Simulation summary

MACE-MPA-0 (machine-learned potential) run on Zr3Mn3Co3SiGe2 in Imm2 finished: bulk elastic modulus = 151 GPa